DFT results

Q: What does AM05 give for PdFeCo3Ni3 [P4mm, tetragonal]?
A: The average volume per atom is 11.0 A^3/atom.

Q: What does AM05 give for CaPbTi2O6 [P4/mmm]?
A: The average volume per atom is 11.8 A^3/atom.

Q: What does PBE give for WMoO6 [P4mm]?
A: The average volume per atom is 14.4 A^3/atom.

Q: What does r2SCAN give for Ba2Mn2As2O [P63/mmc, hexagonal] (remark: not the ground state)?
A: The average volume per atom is 24.5 A^3/atom.

Q: What does PBE give for CuTlO2 [P4/mmm, tetragonal] (optimized at 12 GPa from an initial P4mm cell)?
A: The average volume per atom is 12.2 A^3/atom.

Q: What does PBE give for BaSrZr2O6 [P4/mmm, tetragonal]?
A: The average volume per atom is 14.8 A^3/atom.

Task: estimate the PBEsol result for InAl5N6 [P3m1, trigonal].
Answer: average volume per atom 11.3 A^3/atom

Q: What does PET-OMat-S (machine-learned potential) give for TiCr2Ge6 [C222]?
A: The average volume per atom is 14.8 A^3/atom.